r2SCAN+D3(BJ) gives bismuth incorporated on the selenium sublattice (site 1 of 4) in 6R-tantalum diselenide (1 in 16) a lattice constant a of 3.462 Å, a lattice constant c of 38.26 Å, a mean distance from the doped site to its 3 nearest neighbours of 2.957 Å and a change in volume per atom of 0.868 %.